Computed values

Compound; Space group; Functional; Remark; Energy of mixing from ZnS and ZnO in the F-43m structure [meV/atom]
Zn2SO; P-4m2, tetragonal; DFT (PBEsol); doubtful: the cell and its end members may not have kept one structure; 94.64